Formula  Symmetry  Case  Method  Remark  Result
polar orthorhombic (Pca21) HfO2 with La on 6.25% of the cation sites, Gd on 6.25% of the cation sites and compensating vacancies on 3.12% of the O sites  -  stress-free, one quasi-random Hf28La2Gd2O62 cell, single domain, axis 1 the long one and 3 along the polarization as counted from fluorite  LDA  not checked against measurements  piezoelectric tensor component d33 -1.6 pm/V; piezoelectric tensor component d31 4.7 pm/V; piezoelectric tensor component d32 -3.6 pm/V; piezoelectric tensor component d15 4.4 pm/V; piezoelectric tensor component d24 17.2 pm/V; effective d33,f of a film clamped by its substrate, along c -1.38 pm/V
2H-MoSe₂  -  interstitial nickel atom (Niᵢ)  HSE06  a lower state may be missing; this method missed its lab check on levels  ZPL energy for electron capture by the +1 charge state 0.84 eV; lattice relaxation energy for electron capture by the +1 charge state 0.16 eV; average phonon energy for electron capture in charge state +1 26 meV; lower bound on the Huang–Rhys factor S for electron capture in charge state +1 6.1; classical ΔEb for nonradiative electron capture at charge +1 0.73 eV; PL peak position for radiative electron capture by the +1 charge state 0.68 eV
Lu3Ru  Pnma  r2SCAN structure, axes c < a < b  HSE06  -  ballistic-limit conductance per cross-sectional area, current crossing the (111) plane 0.176 ×10¹⁵ S/m²
monoclinic ZrO₂  P2₁/c  substitutional tungsten on the zirconium site (W_Zr), overall spin moment 1 μB when the defect charge is +1, 2 μB when it is 0  r²SCAN  -  total mass-weighted distortion ΔQ (+1/0) 1.52 amu^½ Å; largest atom displacement on changing charge state, +1/0 0.11 Å